According to unimolecular rate theory on r²SCAN-D4//PBE0-D3(BJ), gaseous AlH2(CH3) (p = 10 Pa, p(N2) = 100 Pa) (remark: the same calculation in ωB97M-V missed its lab check on main-group rates) has a log10(k_tot/s⁻¹) for one-step unimolecular decomposition at 100 °C of -24.3, a log10(k_tot/s⁻¹) for one-step unimolecular decomposition at 200 °C of -16.3, a log10(k_tot/s⁻¹) for one-step unimolecular decomposition at 300 °C of -11.1, a log10(k_tot/s⁻¹) for one-step unimolecular decomposition at 400 °C of -7.5 and a temperature needed for one-step unimolecular decomposition at a total rate of 0.01 s⁻¹ of 635 °C.
At the unimolecular rate theory on PBE0-D3(BJ) level, gaseous Al(C2H5)3 (p = 10 Pa, p(N2) = 100 Pa) (remark: the same calculation in ωB97M-V missed its lab check on main-group rates) shows a log10(k_tot/s⁻¹) for one-step unimolecular decomposition at 100 °C of -4.6, a log10(k_tot/s⁻¹) for one-step unimolecular decomposition at 200 °C of -0.8, a log10(k_tot/s⁻¹) for one-step unimolecular decomposition at 300 °C of 1.6, a log10(k_tot/s⁻¹) for one-step unimolecular decomposition at 400 °C of 3.3 and a temperature needed for one-step unimolecular decomposition at a total rate of 0.01 s⁻¹ of 165 °C.
According to unimolecular rate theory on r²SCAN-D4//PBE0-D3(BJ), gaseous Al(acac)(CH3)2 (10 Pa in 100 Pa of N2, acac: acetylacetonate) (remark: the same calculation in ωB97M-V missed its lab check on main-group rates) has a log10(k_tot/s⁻¹) for one-step unimolecular decomposition at 100 °C of -17.1, a log10(k_tot/s⁻¹) for one-step unimolecular decomposition at 200 °C of -10.8, a log10(k_tot/s⁻¹) for one-step unimolecular decomposition at 300 °C of -6.7, a log10(k_tot/s⁻¹) for one-step unimolecular decomposition at 400 °C of -3.7 and a temperature needed for one-step unimolecular decomposition at a total rate of 0.01 s⁻¹ of 475 °C.
At the unimolecular rate theory on ωB97M-V//PBE0-D3(BJ) level, gaseous Zr(N(CH3)2)3Cp (10 Pa in 100 Pa of N2) (remark: this method missed its lab check on main-group rates) shows a log10(k_tot/s⁻¹) for one-step unimolecular decomposition at 100 °C of -9.5, a log10(k_tot/s⁻¹) for one-step unimolecular decomposition at 200 °C of -3.5, a log10(k_tot/s⁻¹) for one-step unimolecular decomposition at 300 °C of 0.3, a log10(k_tot/s⁻¹) for one-step unimolecular decomposition at 400 °C of 2.1 and a temperature needed for one-step unimolecular decomposition at a total rate of 0.01 s⁻¹ of 235 °C.